compound & system & functional & remark & binding energy of occupied level 49, counted from the highest, with levels of like energy grouped [eV] & binding energy of occupied level 50, counted from the highest, with levels of like energy grouped [eV] \\
\hline
gaseous NiH(iPr-amd) & name: (N,N'-diisopropylacetamidinato)hydridonickel & G0W0@ωB97X-D3(BJ)//ωB97X-D3(BJ) & not checked against measurements & 26.8 & 29.1 \\